Computed values

HSE06 on r²SCAN geometries run on low-density amorphous InGaZnO₄ (5.24 g/cm³), In atom (neighbours O at 2.10, 2.21, 2.27, 2.27, 2.27 and 2.43 Å; H at 2.31 Å; nearest metal Zn at 3.01 Å; 2.31 Å from the defect) at an O vacancy holding one H (charge 0; as H on metal; the missing O was bonded to 2 In and 1 Zn; nearest metals In at 1.8 Å, In at 1.9 Å, Zn at 2.2 Å, Zn at 2.5 Å and In at 3.5 Å) (remark: a learned potential made the glass; this form is never the stable one in HSE06) finished: s-orbital spin population in the atom's PAW sphere = 0.006 electrons, p-projected spin density integrated over the atomic PAW sphere = 0.003 electrons, nd↑ − nd↓ in the atom's PAW sphere = 0.001 electrons